Within DFT (r2SCAN), Ti3Nb3GeSi2 (space group P-62m) is found to have a G of 90.5 GPa, a Young's modulus of elasticity of 231 GPa, a Poisson's ratio of 0.28, a calculated density of 6.33 g/cm^3, a modulus of hydrostatic compression of 174 GPa and a universal anisotropy index A^U of 0.18.
Ag2BO2F (space group Cmcm) was studied in DFT (r2SCAN), where its ΔHf equals -1.43 eV per atom.
KGaPH (space group P3m1, trigonal) was studied in DFT (r2SCAN), where its CBM effective mass equals 0.18 m_0.
Within DFT (r2SCAN), V2Fe5SiB2 (space group P4/mbm) is found to have a resistivity–mean free path product along the worst axis of 67.3 ×10⁻¹⁶ Ω m².
K2CrNp2Se6 (space group C2/m) was studied in r2SCAN+rVV10, where its shortest Cr–Se bond length equals 2.61 Å, its shortest Np–Se bond length equals 2.86 Å and its shortest K–Se bond length equals 3.25 Å.
Within r2SCAN+U shifted to the HSE06 gap, RbMoF6 (rubidium molybdenum fluoride) (space group Immm, orthorhombic) is found to have a refractive index for 589 nm light polarised parallel to the a-axis of 1.41, a refractive index nb at 589 nm of 1.42 and a n (E ∥ c, λ = 589 nm) of 1.41.
AgSbO3 (space group C2/m, monoclinic) was studied in DFT (r2SCAN), where its single-crystal elastic constant C11 equals 229 GPa, its single-crystal elastic constant C12 equals 104 GPa, its single-crystal elastic constant C13 equals 50.9 GPa, its single-crystal elastic constant C22 equals 197 GPa, its single-crystal elastic constant C23 equals 62.9 GPa and its single-crystal elastic constant C33 equals 122 GPa.
Ba4GeP4 (space group P-43n, cubic) was studied in r2SCAN + spin-orbit coupling, where its SOC-induced valence-band spin splitting equals 0.00 meV and its conduction-band spin splitting equals 0.00 meV.
Within DFT (r2SCAN), Na2AlF5 (sodium aluminum fluoride) (space group Cmcm, orthorhombic) is found to have a CBM effective mass of 0.63 m_0.
Within r2SCAN+rVV10, Sn2AsSe4 (space group Cc, monoclinic) is found to have a shortest As–Se bond length of 2.44 Å and a shortest Sn–Se bond length of 2.73 Å.
Within DFT (r2SCAN), the K-Na-Mg-Tl compound K6Na14MgTl18 (space group Pm-3, cubic) is found to have a CBM effective mass of 0.39 m_0.
Within r2SCAN+rVV10, C5H11NO5S (space group P-1) is found to have an E_above_hull of 253 meV per atom, a cohesive energy of the solid of 4.24 eV per atom and a calculated density of 1.70 g/cm^3.
As measured, VO2 (monoclinic M1, P21/c) has a band gap of 0.7 eV (approximate, insulating phase below 68 C). Within hybrid DFT (HSE06), VO2 (vanadium oxide) (space group P21/c, monoclinic) is found to have a calculated E_gap of 1.89 eV.
KBPO4F (space group Cc) was studied in DFT (r2SCAN), where its linear pressure coefficient of Eg equals 139 meV/GPa, its calculated derivative of the band gap with respect to ln V equals -5.21 eV, its calculated volume deformation potential of the minimum direct band gap equals -5.65 eV and its modulus of hydrostatic compression equals 37.6 GPa.
Within DFT (r2SCAN), the Mn-Au-Zn compound MnAu3Zn4 (space group I4/mmm, tetragonal) is found to have an absorptive part of the interband relative permittivity at 3 eV of 14 and an absorptive part of the interband relative permittivity at 5 eV of 4.4.
Ca2RhRuO6 (calcium rhodium ruthenium oxide) (space group P21/c, monoclinic) was studied in DFT (r2SCAN), where its occupation n_4d per Rh atom equals 7.2, its VBM-referenced center of mass of the occupied Rh 4d partial DOS equals -2.75 eV, its occupation n_4d per Ru atom equals 5.7, its VBM-referenced center of mass of the occupied Ru 4d partial DOS equals -4.50 eV, its occupation n_2p per O atom equals 5.0 and its VBM-referenced center of mass of the occupied O 2p partial DOS equals -3.69 eV.
LiTlO2 (lithium thallium oxide) (space group I41/amd, tetragonal) was studied in DFT (r2SCAN), where its compression modulus equals 86 GPa.
Within DFT (r2SCAN), Ba3GdRu2O9 (barium gadolinium ruthenium oxide) (space group P63/mmc, hexagonal) is found to have a ΔHf of -2.49 eV per atom.
Within DFT (r2SCAN), MoCoB3 (molybdenum cobalt boride) (space group Cmcm, orthorhombic) is found to have a compression modulus of 321 GPa.
SrAgSBr (space group R-3m, rhombohedral) was studied in r2SCAN+rVV10, where its Vzz at the Ag nucleus equals -0.52 ×10²¹ V/m², its asymmetry parameter of the electric field gradient at Ag equals 0.00, its Vzz at the Sr nucleus equals 1.08 ×10²¹ V/m², its asymmetry parameter of the electric field gradient at Sr equals 0.00, its Sr quadrupolar coupling constant CQ (absolute value) equals 7.94 MHz and its highest ν_NQR(Sr) equals 1.32 MHz.
CdFeF5 (cadmium iron fluoride) (space group C2/c, monoclinic) was studied in r2SCAN+U shifted to the HSE06 gap, where its n(589 nm) at 4° from c equals 1.53, its refractive index at 589 nm in a direction 4° from the b axis equals 1.55 and its refractive index n at 589 nm for polarisation normal to (100) equals 1.59.
Within DFT (r2SCAN), Hg3O(AsO4) (space group P21/c) is found to have a shortest As–O bond length of 1.68 Å and a shortest Hg–O bond length of 2.05 Å.
Within r2SCAN+rVV10, KPdPaTe3 (potassium palladium protactinium telluride) (space group Cmcm, orthorhombic) is found to have a conduction-band density-of-states effective mass of 21 m_0, an effective density of states at the conduction band edge at room temperature of 2.5e+21 cm^-3, an energy separation between the two lowest conduction bands of 0.00 eV, an effective hole mass of 1.4 m_0, a DOS effective mass m*_DOS (holes) of 3.1 m_0 and a valence band effective density of states Nv at room temperature of 1.3e+20 cm^-3.
La2Ni2Pt5In (space group P4/mbm) was studied in DFT (r2SCAN), where its absorptive part of the interband relative permittivity at 0.5 eV equals 68, its absorptive part of the interband relative permittivity at 0.75 eV equals 49, its absorptive part of the interband relative permittivity at 1 eV equals 47, its absorptive part of the interband relative permittivity at 1.25 eV equals 35, its absorptive part of the interband relative permittivity at 1.5 eV equals 31 and its absorptive part of the interband relative permittivity at 2 eV equals 24.
Sr3LaBi4Cu2O12 (space group P1, triclinic) was studied in r2SCAN+U+rVV10, where its size of the spin moment per copper atom with spin-orbit interaction included equals 0.58 μ_B.
Within r2SCAN+rVV10, LiICl6 (space group C2/m, monoclinic) is found to have an I quadrupolar coupling constant CQ (absolute value) of 33.0 MHz and a highest ν_NQR(I) of 9.54 MHz.
RbNa2As (rubidium sodium arsenide) (space group Pmmn, orthorhombic) was studied in r2SCAN+rVV10, where its shortest Na–As bond length equals 2.98 Å and its shortest Rb–Na bond length equals 3.65 Å.
Rb2Ga2Te3 (rubidium gallium telluride) (space group C2/m, monoclinic) was studied in r2SCAN+rVV10, where its calculated Eg^dir (with SOC) equals 1.29 eV.
ZnIn2TeS3 (space group P2/m, monoclinic) was studied in r2SCAN+rVV10, where its average net Bader charge per Zn atom equals 0.87 e, its average net Bader charge per In atom equals 1.25 e, its average net Bader charge per Te atom equals -0.49 e and its average net Bader charge per S atom equals -0.96 e.
Within DFT (r2SCAN), AgTaSe3 (silver tantalum selenide) (space group Cmcm, orthorhombic) is found to have a plasma frequency of 0.55 eV, a vF,rms of 2.90 ×10⁵ m/s, an interconnect figure of merit ρλ of 477 ×10⁻¹⁶ Ω m², a minimum plasma frequency of 0.42 eV, a largest principal plasma frequency of 0.74 eV and a ρλ product along the best axis of 285 ×10⁻¹⁶ Ω m².
SrRuSi3 (strontium ruthenium silicide) (space group I4mm, tetragonal) was studied in DFT (r2SCAN), where its compression modulus equals 104 GPa.
Sr3PtIn (space group C2/m) was studied in DFT (r2SCAN), where its R at λ = 450 nm equals 49 %, its R at λ = 550 nm equals 53 %, its R at λ = 633 nm equals 55 % and its R at λ = 650 nm equals 55 %.